- alpha-quartz silica in No. 154: GGA-PBEsol energy relative to the P41212 phase 1.49 meV per atom